First-principles data

We ran r²SCAN on a (100)-oriented surface of CsPtHg3 (No. 221) and found that its surface energy σ is 0.45 J/m^2.
When a (21-31)-oriented surface of CaNiZn (No. 189) (without spin polarization) is calculated with r²SCAN, the surface energy σ is 0.93 J/m^2.